Computed values

HSE06 hybrid DFT gives BaPd2Cu3 in P6/mmm a cell volume per atom of 18 Å³/atom.